DFT results

1. monoclinic Sb2TeSe3 (space group P21/m): r2SCAN+rVV10 theoretical density 5.77 g/cc, E_coh 2.89 eV atom⁻¹
2. orthorhombic Y2NiZn (space group Amm2), H_{i}: MS2 change in total magnetic moment of the cell on adding one H atom 0.00 μ_B
3. trigonal RbSbO2 (space group P3121): r2SCAN enthalpy of formation -1.6 eV atom⁻¹
4. monoclinic GeSiS3 (space group P21/c), H_{i}: the study of a defect in DD-RSH-CAM (with r2SCAN+rVV10's lattice and size correction) defect acceptor ionization energy E_A − E_V from DD-RSH-CAM 1.76 eV, DD-RSH-CAM energy separation between the deepest defect level and the nearer of the VBM and CBM 1.51 eV, depth of the hydrogen interstitial donor level below the conduction band edge, from DD-RSH-CAM 1.51 eV, DD-RSH-CAM formation energy of H_i⁺ at the VBM referenced to H2 gas -0.15 eV
5. RbY2Te3 (space group P63/mmc), (0001) surface: r2SCAN+rVV10 specific surface energy 0.5 J m-2
6. tetragonal PaTa(001) surface (space group P4/nmm): r2SCAN specific surface energy 1.9 J m-2
7. tetragonal Ta2W2As (space group P4/nmm): r2SCAN theoretical density 15.78 g/cc, E_coh 7.18 eV atom⁻¹, DOS at the Fermi level 0.286 per eV per atom
8. tetragonal Zn4N2BrCl (space group I-42m): r2SCAN enthalpy of formation -0.5 eV atom⁻¹
9. monoclinic CuSc16Ti14N28 (space group P2/m): r2SCAN net magnetic moment μ 0.0 Bohr magnetons per atom
10. NaBi (space group P4/mmm): r2SCAN enthalpy of formation -0.4 eV atom⁻¹ [experiment: formation enthalpy -15.6 kcal/mol (298 K)]
11. orthorhombic CdSnN2 (cadmium tin nitride) (space group Pna21): the study of doping limits (r2SCAN, against HSE06's band edges) lowest Fermi level attainable by p-type doping, referenced to the VBM 1.47 eV, E_CBM − E_pin for n-type doping -2.21 eV
12. tetragonal Zn16Ge15Sb32Po (space group P-4): HSEsol computed energy band gap 0.2 eV